First-principles data

PBEsol run on Ga2 In1 N4 Sc1 in #111, +2% uniaxial strain along [100], other dimensions held finished: mean nearest-neighbour distance = 2.020 Å, minimum distance from N to its nearest neighbors = 1.986 Å, distance from nitrogen to the furthest atom in its first coordination sphere = 2.154 Å